Crystal; System; Method; Remark; Result
one Ni atom on free-standing monolayer h-BN with a 21.8° tilt boundary of pentagons and heptagons, with B-B bonds; -; HSE06+rVV10 on r2SCAN+rVV10 geometries; not checked against measurements; "Ea for penetration of the sheet from above, from the landing site 1.60 eV; crossing barrier from the lower face to the upper face, with the landed adatom as initial state 1.31 eV"
clean Si(001)-(2×1); reaction As (adatom) + Si (top layer) → As (top layer) + Si (adatom) (an adatom's exchange into the top layer), 2.36 nm² surface cell; r2SCAN+rVV10; a bare dimer is flat rather than buckled in some state; zero-point energy correction to the reaction energy 0.01 eV
the gas-phase dissociation Ti(NEtMe) → Ti + NEtMe; -; PBE0-D3(BJ)//ωB97X-D3(BJ); "not checked against measurements; a ground state's spin is unsure"; bond dissociation energy D_0 3.08 eV
amorphous phase of In-Ga-Zn-O with 4:2:3 cation stoichiometry; "Ga atom (neighbours O at 1.81, 1.84, 1.85 and 1.93 Å; nearest metal Ga at 3.15 Å; 3.72 Å from the defect) at interstitial H (charge +1; as a hydroxyl; nearest metals Ga at 2.3 Å, Zn at 2.4 Å, Ga at 2.8 Å, In at 3.1 Å and Zn at 3.2 Å)"; r2SCAN; "not checked against measurements; a learned potential made the glass; without the cell's charged background, about 0.2 eV higher per unit of positive charge; with the core hole its sign may differ"; "initial-state Ga 1s binding energy relative to the average for gallium in the defect-free film 0.35 eV; change in the atom's initial-state Ga 1s binding energy on introducing the defect 0.25 eV"